First-principles data

With PBE+D3(BJ), we obtain for Na substituting for Ca in cubic perovskite CsCaCl3 in Pm-3m (1 in 7) a substitution energy E_sub of 4.65 eV.
With DFT (r2SCAN), we obtain for the (100) surface of CoAuSi2 in Pmn21 (7.0 Å film) a D(E) averaged from about 0.2 eV below to about 0.2 eV above EF of 0.409 states/eV per atom.